YAG (yttrium aluminium garnet), Ta$_{\mathrm{i}}$ / r2SCAN with HSE06 band edges (remark: a lower state may be missing; an unsure finite-size correction; such peaks were too low in GaN) / emission maximum assuming radiative electron capture by a center of charge +5 2.25 eV
Al$_3$YN$_4$ (space group Cm, #8), Zn$_{\mathrm{Al}}$, an ordered alloy, on the 2a site with 4 N neighbours at a mean 1.96 Å / r2SCAN with HSE06 band edges (remark: may be too deep; the host's gap may be too narrow; this method missed its lab check) / (0/−1) charge transition level above the VBM 0.97 eV / (0/−1) charge transition level below the CBM 2.74 eV
gas-phase reaction AsH2(NEtMe) → AsH2 + NEtMe / ωB97M(2)//PBE0-D3(BJ) (remark: not checked against measurements) / reaction enthalpy for bond cleavage at 298 K 230.7 kJ mol⁻¹
single Co adatom on 1 ML pseudomorphic Co/Cu(100) / transition-state theory on RPBE with PBEsol's prefactor (remark: not checked against measurements; the added element's arrangement is assumed) / adatom hop rate per path along the easy diffusion direction at 25 °C 5.2 s⁻¹ / adatom hop rate per path along the easy diffusion direction at 100 °C 1200 s⁻¹ / adatom hop rate per path along the easy diffusion direction at 250 °C 620000 s⁻¹ / adatom hop rate per path along the easy diffusion direction at 400 °C 1.9e+07 s⁻¹
amorphous 1:1:2 indium-gallium-zinc oxide, Ga atom (bonded to 4 O; 2.63 Å from the defect) at an O vacancy (charge +2; the missing O was bonded to 1 In, 1 Ga and 2 Zn; nearest metals Zn at 2.4 Å, Zn at 2.4 Å, Ga at 2.6 Å, Zn at 3.3 Å and Ga at 3.4 Å) / r²SCAN (remark: not checked against measurements; a learned potential made the glass; includes a lasting rearrangement of the glass; without the cell's charged background, about 0.2 eV higher per unit of positive charge; with the core hole its sign may differ) / initial-state Ga 1s core-level binding energy shift relative to the Ga average in the defect-free film 0.04 eV / Ga 1s binding energy shift without final-state effects, relative to the same atom in the absence of the defect -0.33 eV
pristine iridium (111) substrate, surface Ir atom (bonded to 9 Ir, and to C of the adsorbate; 0.1 Å above the adsorbate-free surface's top heavy atom; one of 2 alike) beside intact adsorbed C2H4, coverage 0.98 per nm² / RPBE ΔSCF on r2SCAN+rVV10 geometries / Ir 4f7/2 binding energy (referenced to the Fermi level, calibrated to one measured line) 60.44 eV / iridium 4f7/2 core-electron binding energy shift (ΔCEBE) from the same level in the substrate -0.36 eV
SiH4 adsorbed on bare monoclinic ZrO2(001), coverage 0.93 per nm², intact / ωB97M-V//r2SCAN+rVV10 (remark: not checked against measurements; the surface is metastable, as it has a lower form; at best metastable, as a reacted form is lower in r2SCAN+rVV10; a bond of the surface opens) / E$_{ad}$ (negative values indicate attraction to the surface) -1.52 eV
CH overlayer on W(110), 1.14 nm² cell / rev-vdW-DF2 / φ (coverage 7.0 nm⁻²) 4.32 eV / Bader net charge per adsorbed species (mean) at 7.0/nm² -0.99 e / φ (coverage 8.8 nm⁻²) 4.41 eV / Bader net charge per adsorbed species (mean) at 8.8/nm² -0.95 e / φ (coverage 10.5 nm⁻²) 4.44 eV / Bader net charge per adsorbed species (mean) at 10.5/nm² -0.92 e
gas-phase reaction SiMe3(acac) → SiMe2(acac) + Me, acac: acetylacetonato / a collision-limit estimate on PBE0-D3(BJ) (remark: not checked against measurements) / common logarithm of an upper bound on the high-pressure-limit rate constant in s⁻¹ at 200 °C -1.5 / common logarithm of an upper bound on the high-pressure-limit rate constant in s⁻¹ at 300 °C 1.8 / common logarithm of an upper bound on the high-pressure-limit rate constant in s⁻¹ at 400 °C 4.2
amorphous InGaZnO$_4$, O atom (bonded to 1 In, 1 Ga and 1 Zn; 2.97 Å from the defect) at interstitial H (charge -1; as a hydroxyl; nearest metals Zn at 2.5 Å, Zn at 2.5 Å, Ga at 2.7 Å, In at 2.9 Å and Ga at 3.0 Å) / r²SCAN (remark: such values missed their lab check; a learned potential made the glass; it may ionize in a larger cell; metals trap two of the electrons, and in HSE06 such forms are almost never as stable as charge +1) / NQCC C_Q for ¹⁷O 5.03 MHz / asymmetry η$_Q$ of the quadrupole coupling tensor 0.14
Al3Ta (space group I4/mmm), Al-Ta divacancy, D022 structure / r²SCAN (remark: not checked against measurements) / pair binding energy for Al vacancy and Ta vacancy (positive = bound) 0.18 eV
CH$_3$ overlayer on Ru(10$\bar{1}$1), 0.93 nm² cell / r2SCAN+rVV10//rev-vdW-DF2 / ΔE$_{ads}$ per adsorbate (mean, 10.8 nm^-2, negative = exothermic) -1.82 eV
reaction Mo(CH3C(CH2)(CH3)N)((CH3)3CN)(N(CH3)2)2* → Mo((CH3)3CN)(N(CH3)2)2* + CH3C(CH2)(CH3)N* on Mo(111) / RPBE//rev-vdW-DF2 (remark: further bonds break past the saddle) / activation barrier relative to the adsorbed reactant 0.08 eV
HfO2/SiO2 on Si0.5Ge0.5(001) strained to Si, Ge atom (bonded to 2 Si at 2.37 to 2.38 Å and 2 Ge at 2.40 to 2.41 Å; 7.4 Å into the Si0.5Ge0.5 from the Si0.5Ge0.5/SiO2 interface at the channel's upper face) in a stack / HSE06 (remark: one small model of the interface; the alloy is an ordered stand-in) / net charge on Ge from ground-state IAO population analysis -0.05 e
pristine (100) surface of TiN, reaction MoCl5 → MoCl4* + Cl* at a full inhibitor layer of acetylacetone (enol) (bound by Hacac → C5H7O2* + ½ H2; 3.4 per nm²), 1.78 nm² cell / rev-vdW-DF2//r2SCAN+rVV10 (remark: not checked against measurements; a product has no bond to the surface, and might desorb) / ΔE, separated reactants → adsorbed products -1.46 eV
dissociation of adsorbed cyclo[C(CH$_3$)CH$_2$CH$_2$CH$_2$CH$_2$] into cyclo[C(CH$_3$)CH$_2$CH$_2$CH$_2$CH]* and H* on Pt(111) / r2SCAN+rVV10//rev-vdW-DF2 (remark: not checked against measurements) / ΔE$_{rxn}$ (species adsorbed separately) -0.58 eV
amorphous 1:2:1 indium-gallium-zinc oxide, Ga atom (bonded to 4 O at 1.81 to 1.90 Å), defect-free, quenched sample 3 / LAK on r2SCAN geometries (remark: such values missed their lab check; a learned potential made the glass) / ⁷¹Ga quadrupolar coupling constant C_Q -26.0 MHz
m-hafnium dioxide, Fe$_{\mathrm{i}}$, charge +2, spin 2, about Ci symmetry, nucleus: O with 4 Hf at 2.17 to 2.28 Å, 2.57 Å from the atom with the most spin, mean of 2 alike / HSE06 / isotropic ¹⁷O hyperfine constant A$_{iso}$ -3.99 MHz / anisotropic ¹⁷O hyperfine coupling constant b (A∥ = a + 2b) -1.43 MHz / spin-up minus spin-down electron count in the atom's Voronoi cell 0.023 electrons / spin-up minus spin-down s occupation in the atom's PAW sphere 0.002 electrons / p-orbital spin population in the atom's PAW sphere 0.019 electrons
gas-phase reaction SiH3(NH2) → SiH2(NH2) + H / a collision-limit estimate on ωB97M(2)//PBE0-D3(BJ) (remark: not checked against measurements) / common logarithm of an upper bound on the high-pressure-limit rate constant in s⁻¹ at 200 °C -25.5 / common logarithm of an upper bound on the high-pressure-limit rate constant in s⁻¹ at 300 °C -18.1 / common logarithm of an upper bound on the high-pressure-limit rate constant in s⁻¹ at 400 °C -12.9
Al$_3$Sc(111)/WC-type TaN(0001) CSL heterointerface (N-terminated TaN) with interstitial B, one solute atom per 0.87 nm², matched at 1:4 surface cells, rotated by 0°, TaN strained by -1.6% and -1.6% / RPBE (remark: not checked against measurements; an idealized interface, with no sites tried inside the TaN) / segregation energy of the most favorable segregation site, with respect to an interstitial site in bulk Al$_3$Sc (negative for binding) 0.21 eV
molybdenite (molybdenum(IV) sulfide) (space group P6$_3$/mmc, #194), F$_{\mathrm{S}}$, 2H polytype, at the measured lattice, charge -1 / r²SCAN / ⟨q$_{Bader}$⟩ over 2 Mo atoms at 2.2 Å from the defect centre 1.32 e / ⟨q$_{Bader}$⟩ over 2 S atoms at 2.8 Å from the defect centre -0.62 e / Q_Mo (Bader, single atom at r = 2.9 Å from the defect centre) 1.17 e / Q_S (Bader, single atom at r = 3.1 Å from the defect centre) -0.69 e / ⟨q$_{Bader}$⟩ over 2 S atoms at 3.2 Å from the defect centre -0.66 e / ⟨q$_{Bader}$⟩ over 4 S atoms at 3.5 Å from the defect centre -0.65 e
zero-bias MIM junction of FE Hf$_{0.5}$Zr$_{0.5}$O$_2$(001) (Pca2_1) with Mo(110) on both sides, 8 cation planes thick, ordered alloy, bcc Mo strained to fit the film, abrupt single-domain model, polarization counted from cubic fluorite, with 1 O removed for each outermost cation at its top interface, at the bottom electrode / TASK on r2SCAN+rVV10 geometries (remark: the same calculation in r2SCAN+rVV10 missed its lab check; includes any change in the interface's bonding) / change in electron Schottky barrier height on polarization reversal (P away from minus toward the electrode) -0.13 eV
polar orthorhombic (Pca21) HfO2 with Al on 12.5% of the cation sites, Si on 6.25% of the cation sites and compensating vacancies on 3.12% of the O sites, stress-free, one quasi-random Hf26Al4Si2O62 cell, single domain, axis 1 the long one and 3 along the polarization as counted from fluorite / r²SCAN (remark: not checked against measurements) / effective d33,f of a film clamped by its substrate, along c -4.70 pm/V
selenium–hafnium neutral-atom pair in isolation, lowest electronic state found, relative to the separate atoms / scalar-relativistic ωB97M-V (remark: not checked against measurements; lacks spin-orbit coupling, which matters here) / interaction energy at a separation of 1 Å 192.6 eV / interaction energy at a separation of 1.1 Å 122.6 eV / interaction energy at a separation of 1.2 Å 79.05 eV / interaction energy at a separation of 1.3 Å 51.66 eV / interaction energy at a separation of 1.4 Å 32.98 eV / interaction energy at a separation of 1.5 Å 19.72 eV
six-coordinate site of α-AlF$_3$(01$\bar{1}$2), ligand transfer F* + SiHCl(CH3)2 → Cl* + SiHF(CH3)2, which hands Cl to a top Al atom (originally bonded to 6 F), 1.92 nm² cell / rev-vdW-DF2//r2SCAN+rVV10 (remark: not checked against measurements) / adsorption energy of the reactant in the initial state, negative when bound -0.93 eV / reaction energy from the separated reactants to the separated products -0.02 eV / energy of reaction from the isolated reactants to the adsorbed products, without desorption -1.35 eV / ΔE$_{des}$ of the gaseous product 1.34 eV
α-quartz SiO2(10-10) with 7.6 vicinal silanols per nm², etch step (*O)3Si(OH) + HF(g) + NH3(g) → (*O)2SiF(OH) + *OH + NH3(g) (HF breaking the Si-O back bond, with NH3 as the proton's relay), 1.31 nm² cell / HSE06-D3(BJ)//r2SCAN+rVV10 with a ωB97M-V cluster correction (remark: r2SCAN+rVV10 missed its lab check on barriers) / E(TS) − E(adsorbed reactants) 1.46 eV / ΔE‡ measured from the separated reactants 0.25 eV / reverse barrier from the adsorbed products 0.27 eV
surface reaction MoI$_2$_ads + H_ads → MoI_ads + HI_ads on Si-terminated tetragonal MoSi$_2$(112) / harmonic transition-state theory on r2SCAN+rVV10//rev-vdW-DF2 (remark: the same calculation in rev-vdW-DF2 missed its lab check on barriers; the saddle has no imaginary mode on a rigid slab) / log10 k$_{fwd}$ (s⁻¹ per site, unit coverages) at 200 °C -9.9 / log10 k$_{fwd}$ (s⁻¹ per site, unit coverages) at 300 °C -5.9 / log10 k$_{fwd}$ (s⁻¹ per site, unit coverages) at 400 °C -3.1 / lg(k$_{rev}$/s⁻¹) at 300 °C, site-normalised, unit coverages 12.2
gas-phase dissociative electron attachment e⁻ + SnCl4(PMe3) → SnCl3(PMe3)⁻ + Cl / B2GP-PLYP-D3(BJ)//ωB97X-D3(BJ) (remark: not checked against measurements) / 0 K thermochemical limit for the reaction -0.02 eV
the reaction SiI* + H* → HI* + Si* on Ni-terminated δ-Ni2Si(100) (axes b < a < c) / harmonic transition-state theory on r2SCAN+rVV10//rev-vdW-DF2 (remark: the same calculation in rev-vdW-DF2 missed its lab check on barriers; the surface itself rearranges; a lower path, on which other bonds change too, may exist) / lg(k$_{rev}$/s⁻¹) at 300 °C, site-normalised, unit coverages 9.9
amorphous Si$_{28}$B$_{24}$N$_{54}$C$_8$H$_{10}$ cell representing SiBCN with 8 at.% H, reaction Si-N + NH3 → Si-NH2 + H-N of one molecule with one Si-N bond, at one 1.74 Å bond picked as typical, with the attacked Si bonded to 4 N, and the leaving N to 1 B and 2 Si at angles of 116° and 121° to the bond / r2SCAN+rVV10 (remark: not checked against measurements; the glass is a bond-switching model; other bonds change too; this glass's gap and easiest reactions may be those of defects) / pre-reaction complex (PRC) formation energy from the free gas molecule and the empty glass host 0.37 eV
InN (indium mononitride) (space group P6$_3$mc, #186), inversion domain boundary described by Holt's model, with (10$\bar{1}$0) boundary plane,, after sliding sideways from the ideal structure, repeated every 31 Å / r²SCAN (remark: not checked against measurements; a shift away from the gap comes only from the repetition; the bands overlap) / calculated band gap reduction 0.131 eV / valence band maximum relative to that of the perfect crystal 0.741 eV / ΔE$_c$ relative to the perfect crystal (positive = higher in energy) 0.610 eV
gas-phase reaction ZnCl2(NHMe2) → ZnCl2 + HNMe2 / a collision-limit estimate on CCSD(T)//PBE0-D3(BJ) (remark: not checked against measurements) / common logarithm of an upper bound on the high-pressure-limit rate constant in s⁻¹ at 200 °C 4.6 / common logarithm of an upper bound on the high-pressure-limit rate constant in s⁻¹ at 300 °C 6.8 / common logarithm of an upper bound on the high-pressure-limit rate constant in s⁻¹ at 400 °C 8.3